Simulation summary

Q: What does r²SCAN+rVV10 give for In/Ta co-substituted anatase TiO2 with 1 In and 1 Ta on the Ti sublattice per 8 f.u. (most stable ordering identified (P-42m), optimized at zero stress) (remark: not checked against measurements; its symmetry isn't settled)?
A: The share of O in the valence band edge is 0.96 and the share of Ti in the conduction band edge is 0.98.

Q: What does PBE0-D3(BJ)//ωB97X-D3(BJ) give for the gas-phase dissociation EtC≡CEt → CH3CH2CCCH2CH2 + H (parent molecule: 3-hexyne) (remark: not checked against measurements)?
A: The bond dissociation energy at 0 K is 4.17 eV.